orthorhombic Na2TaNbO6 (Pmm2, no. 25)
functional: PBEsol
total energy with respect to the Pm structure: 0.30 meV atom⁻¹

orthorhombic HfNb5N6 (Cmmm, no. 65)
functional: r2SCAN
a: 4.406 Å
b-axis lattice constant: 13.40 Å
unit-cell parameter c: 4.433 Å
density: 9.227 g/cc
mean distance to the closest neighbouring atom: 2.182 Å

SrSnHfTiO6 (F-43m)
functional: PBE
formation energy from the elements: -2.77 eV per atom

α-Nb2C (Pnma, no. 62), -0.8% axial strain in the [010] direction
functional: PBEsol
density of electronic states g(E) within roughly 0.4 eV on either side of the Fermi level: 0.431 states/eV per atom
total energy per atom referenced to zero strain: 1.115 meV atom⁻¹
uniaxial stress (tension positive): -3.107 GPa

orthorhombic IrCoSi2 (Pmc21, no. 26)
functional: PET-OMat-S (machine-learned potential)
arithmetic mean of the Voigt and Reuss shear moduli: 101.0 GPa
VRH-averaged elastic modulus E: 259.7 GPa
ν_VRH: 0.285
aggregate compressional wave velocity V_P: 5.843 km s⁻¹
polycrystalline transverse sound velocity: 3.203 km s⁻¹
elastic-constant Debye temperature T_D: 452.7 K

hexagonal PbGe (P63mc, no. 186), +1.5% equibiaxial strain in (11-20)
functional: r2SCAN
V/N: 32.5 Å3/atom

rhombohedral MoSTe (R3m, no. 160), +3% equibiaxial strain in (0001)
functional: PBE+D3(BJ)
lowest optical phonon frequency at Γ (imaginary shown as negative): 160.9 1/cm

orthorhombic Pb2ZrTiO6 (Pmm2, no. 25), +1.5% axial strain in the [100] direction
functional: PBEsol
maximum first-shell bond length around zirconium: 2.264 Å
average strain perpendicular to the loading direction: -0.570 %